DFT results

TlNiS (P2_1/c) / r2SCAN+rVV10 / density 7.95 g/cm³ / energy above competing phases 52 meV/atom / cohesive energy 3.80 eV/atom / states at Fermi level 0.05 per eV per atom
Ti8Sb (R-3) / r²SCAN / bulk modulus 106 GPa
Sc5ZrC4 (C2/m), (131) surface plane / r²SCAN / surface energy 1.31 J/m²
AuSn11O24 (P2/m) / HSE06 / calculated band gap 1.44 eV
WC-type VN, interstitial He / r²SCAN / binding energy of one added He atom -4.52 eV / volume that one added He atom takes up 4.6 Å³ / change of the cell's net moment with one He atom added 0.00 μB
gurimite (Ba3V2O8), (0001) surface plane / r²SCAN / adsorption energy of H2O -0.92 eV
Gd12Ta3VO28 (C2/m) / r²SCAN (remark: the magnetic order is undecided) / largest atomic moment 6.88 μB / magnetisation 0.00 T / lead of parallel spins over the best other order -3 meV per magnetic atom
Sr6P3N (R-3) / r²SCAN / density 3.31 g/cm³ / energy above competing phases 39 meV/atom / cohesive energy 3.68 eV/atom
Cu2ZnSiSe3S (Cm) / r²SCAN / density 5.02 g/cm³ / energy above competing phases 10 meV/atom / cohesive energy 3.59 eV/atom
Sc3Pd2Hg3 (P-62m) / r²SCAN / bulk modulus 96 GPa
SrNb4O6 (P4/mmm) / r²SCAN / magnetic moment 0.00 μB per atom
As2Te2S (R-3m) / LDA / volume 24.0 Å³ per atom
Hf3SiN (Cmcm) / r²SCAN / volume 15.8 Å³ per atom
Ta4C3N (Pm-3m), (100) surface plane / r²SCAN (remark: on the Ta2CN side of (100), O next to Ta, H to C and Ta) / barrier to splitting adsorbed H2O in r2SCAN 0.50 eV / transition-state energy for splitting H2O in r2SCAN -0.259 eV
Y2Ru5Ga9 (I4/mmm) / r²SCAN / density 8.64 g/cm³ / energy above competing phases -32 meV/atom / cohesive energy 4.65 eV/atom / states at Fermi level 0.18 per eV per atom
Sb2TeSe2 (R3m) / r2SCAN+rVV10 / formation energy -0.23 eV per atom
MgZn2O3 (Cmc2_1) / DD-r2SCANH with spin-orbit coupling / excess of the least direct gap over the band gap by DD-r2SCANH 0.00 eV
KDyTe2 (R-3m), (10-14) surface / r²SCAN (remark: 4f levels left out) / semilocal electron affinity 3.06 eV / semilocal ionisation energy 4.70 eV
HfTeSe (P3m1) / GLLB-SC / calculated excess of the least direct gap over the band gap in GLLB-SC 0.94 eV
ZnSiF6 (R-3) / DD-r2SCANH with spin-orbit coupling / calculated band gap 12.69 eV
half-Heusler NiZnSb, interstitial C / r²SCAN / volume that one added C atom takes up 16.1 Å³ / change of the cell's net moment with one C atom added 0.00 μB
TlSc11Al12N24 (Pm) / r²SCAN / density 3.82 g/cm³ / energy above competing phases 226 meV/atom / cohesive energy 5.85 eV/atom
AgCuAl2S4 (I-4) / HSE06 / volume 20.0 Å³ per atom
Sc3SbS (Pnma) / r2SCAN+rVV10 (remark: the magnetic order is undecided) / magnetic moment 0.10 μB per atom
Cu3POSe3 (Cm) / HSE06 / calculated least direct gap 1.74 eV / calculated band gap with spin-orbit coupling 1.39 eV / density 5.09 g/cm³ / energy above competing phases 95 meV/atom
wurtz-stannite Li2CdSnS4 / G₀W₀@r2SCAN (with r2SCAN's spin-orbit coupling added) / calculated least direct gap by G0W0 with spin-orbit coupling 3.68 eV / calculated excess of the least direct gap over the band gap by G0W0 with spin-orbit coupling 0.00 eV
AuRuTe4 (P2/m) / r²SCAN / shear modulus 25 GPa / Young's modulus 61 GPa
Pt2TiSi (Pnma) / r²SCAN / magnetic moment 0.00 μB per atom
BaNiTeO6 (P312) / r2SCAN+U (remark: without LO-TO splitting) / highest zone-center phonon 696 cm⁻¹
Ni3InN (Pm-3m), neutral vacant N site, at the N-rich extreme / PBEsol / formation energy 0.32 eV
CdBe4Te5 (I-4) / G₀W₀@r2SCAN (with r2SCAN's spin-orbit coupling added) / calculated least direct gap by G0W0 with spin-orbit coupling 3.69 eV / calculated excess of the least direct gap over the band gap by G0W0 with spin-orbit coupling 0.64 eV
CaTl2P2 (P6_3/mmc), (0001) surface plane / r²SCAN / surface energy 0.47 J/m²